DFT results

GW (G₀W₀@PBEsol) gives Sr2TlAsI2 (P-6m2) a computed bandgap energy of 0.88 eV.

MACE-MPA-0+D3(BJ) (machine-learned potential) gives ZrTi3O8 (Cm) (-1% biaxial strain in the (100) plane) a strain energy Es of 2.018 meV atom⁻¹ and an average in-plane stress (tensile positive) of -2.530 GPa.

DFT-PBE gives TiSiO4 (I-4) (in the SnSiO4 lattice) a lowest zone-center optical phonon frequency (negative if imaginary) of 84.13 cm-1 and an average electronic part of the relative permittivity of 2.725.

DFT-PBEsol predicts that Ga2InSb3 (P3m1) has a formation energy per atom of -0.10 eV per atom.

DFT-PBE predicts that Mn6NiAlC2 (P4/mmm) has a computed bandgap energy of 0.00 eV.

BLYP predicts that Bi2FeAlO6 (R3) has a net magnetic moment μ of 0.50 μ_B/atom.

optB88-vdW gives Sc2CoRuO6 (C2/m) a net magnetic moment μ of 0.29 μ_B/atom.

DFT-PBE gives Cr3P (I-4) (+1.5% biaxial strain in the (001) plane) (remark: doubtful) an εzz (z normal to the (001) plane) of -1.222 %.

HSE06@PBE gives TlNbC2 (P6_3mc) a computed bandgap energy of 0.79 eV.

PET-OMAD-S (machine-learned potential) predicts that Pt3PdGe4 (Pm) has a cell volume per atom of 16.1 Å^3/atom.

DFT-PBE gives HfTiO4 (P-4m2) (in the HfZrO4 lattice) a lowest zone-center optical phonon frequency (negative if imaginary) of -163.5 cm-1, an average electronic part of the relative permittivity of 6.798, a zero-frequency electronic refractive index (directional average) of 2.607 and a ne − no of -0.399. Measurements on HfTiO4 (orthorhombic, Pbcn) find a refractive index of 2.08 (film, at 550 nm, as deposited, XPS Hf:Ti 0.48:0.52).

DFT (r2SCAN) gives CaMgGeSe3 (P-6) a lowest zone-center optical phonon frequency (negative if imaginary) of -147.4 cm-1.

DFT-PBEsol gives SnGeTe2 (P4/mmm) a cell volume per atom of 28.4 Å^3/atom.

GFN1-xTB (tight binding) gives Ga6N5P (Cm) (biaxial ε∥ = +4.5%, (001) plane) a cell volume per atom of 15.3 Å^3/atom.

PBE+D3(BJ) predicts that CdHgAsF (P-6m2) has a cell volume per atom of 23.3 Å^3/atom.

r2SCAN+D3(BJ) gives B2NP (Cmm2) (at p = 3 GPa) a lattice constant a of 2.811 Å, a b-axis length of 6.744 Å, a c of 4.999 Å, a ρ of 2.334 g cm⁻³, a nearest-neighbor distance averaged over all atoms of 1.551 Å and a smallest first-neighbour distance of boron of 1.448 Å.